gas-phase insertion reaction of SiF<sub>2</sub> with SiBr<sub>4</sub> giving SiBr<sub>3</sub>SiBrF<sub>2</sub>
functional: ωB97X-D3(BJ)
Si-Br distance (reacting bond in the first reactant): 2.18 Å
Si-Br Mayer bond order (reacting bond in the first reactant): 1.26
Hirshfeld charge on the Si in the first reactant: 0.25 e

the gas-phase protolysis Si(CH3)4 + HBr → SiBr(CH3)3 + CH4
functional: ωB97X-D3(BJ)
Si-Br distance (new bond in the first product): 2.24 Å
Si-Br Mayer bond order (new bond in the first product): 1.06
Hirshfeld charge on the Si in the first product: 0.37 e
H-C distance (new bond in the second product): 1.10 Å
H-C Mayer bond order (new bond in the second product): 1.00